{"compound": "tetragonal Sc4Zr", "space_group": "I4/m", "method": "rev-vdW-DF2", "near-Fermi-level density of states (DOS, window half-width ≈ 0.2 eV) [states/eV per atom]": 1.419}
{"compound": "orthorhombic VRh", "space_group": "Cmmm", "method": "HISS", "near-Fermi-level density of states (DOS, window half-width ≈ 0.2 eV) [states/eV per atom]": 0.172, "avg. Fermi velocity vF [10⁵ m/s]": 4.053}